Calculated properties

Calculations on L12 Ni3Ge (space group Pm-3m) with HSE12s yield an electronic density of states near the Fermi level (within about 0.2 eV) of 0.358 states/eV per atom and a Fermi-surface average of vF of 1.916 10⁵ m/s. Calculations on Cu2MgSnTe4 (space group I-42m) with LMBJ yield a calculated electronic band gap of 0.48 eV. Calculations on rutile MgF2 (space group P42/mnm) (+1.5% shear strain between [001] and [110]) with PET-MAD-S 1.6 (machine-learned potential) yield an energy difference ΔE with respect to the unstrained lattice of 0.453 meV atom⁻¹ and a tangential stress of 0.895 GPa. With TASK, we obtain for CsNa2BN2 (space group I4/mmm) a calculated direct gap Eg,dir of 4.325 eV. Calculations on Hf2Ge (space group I4/mcm) (+4.5% uniaxial strain along [100], other dimensions held) with DFT (PBEsol) yield a λep of 0.302 and a mean free path of electrons at room temperature of 8.164 nm. With DFT (PBEsol), we obtain for Cd2SeTe3Zn2 (space group Amm2) a bulk elastic modulus of 48 GPa. Calculations on CoPtSi4 (space group P4/mmm) (at 3 GPa) with PBEsol+DMFT yield a calculated electronic band gap of 0.00 eV. Calculations on BePbS2 (space group Pmc2_1) with DFT (r2SCAN) yield a wavenumber of the lowest-lying optical phonon at the Brillouin zone centre (negative if imaginary) of 40.23 1/cm.